Calculated properties

When TlBiO2 [C2/c] is calculated with HSE06 with spin-orbit coupling, the calculated bandgap is 1.70 eV.